Within r²SCAN+D3(BJ)-ATM, the (101) face of Ti₄VGa₅ [P4/mmm, No. 123] (film thickness 8.1 Å) (remark: doubtful) is found to have an electron work function of 4.14 eV.

Within r²SCAN+rVV10, the (100) face of Hf₂CoGe₂ [P4/mbm, No. 127] (film thickness 12.4 Å) is found to have an electron work function of 3.87 eV.